## niobium nickel silicide (Nb3Ni2Si) (Fd-3m)
DFT-PBE results
net magnetic moment μ: 0.0 μB per atom

## Mn6NiBi2 (P-62m), -2% biaxial strain in the (10-10) plane
HSE03 results
net magnetic moment μ: 0.0 μB per atom

## cubic CsMnCl3, under biaxial strain of +3% in the (001) plane, other dimensions fixed
hybrid DFT (HSE06) results
net magnetic moment μ: 0.0 μB per atom

## Cs2NaCrF6 (Fm-3m)
r2SCAN+SOC results
net magnetic moment μ: 0.3 μB per atom

## Co3Pt4Cu5 intermetallic (P3m1), +0.75% uniaxial deformation along [11-20]
DFT-PBEsol results
net magnetic moment μ: 0.5 μB per atom

## strontium ruthenium aluminum oxide (Sr2RuAlO6) (Fm-3m), biaxially strained by +2% in the (001) plane
hybrid DFT (HSE06) results
remark: not the ground state
net magnetic moment μ: 0.3 μB per atom

## FeCoPd6 intermetallic (P4/mmm), under 5 GPa pressure
DFT-PBEsol results
net magnetic moment μ: 0.9 μB per atom

## Sc2Co9Ga intermetallic (P4/mmm)
DFT (r2SCAN) results
net magnetic moment μ: 1.0 μB per atom

## ordered CoRuGe0.5Si0.5 (P4mm)
DFT (r2SCAN) results
net magnetic moment μ: 0.8 μB per atom

## ZrNi4Sb (F-43m), -1.2% biaxial strain in the (001) plane
DFT (r2SCAN) results
net magnetic moment μ: 0.2 μB per atom

## cesium lithium rhenium oxide (Cs2Li4ReO6) (P-3m1), constrained to the Cs2Li4UO6 lattice
DFT-PBEsol results
net magnetic moment μ: 0.1 μB per atom

## Ru3IrCo3 intermetallic (R3m)
DFT (r2SCAN) results
net magnetic moment μ: 1.0 μB per atom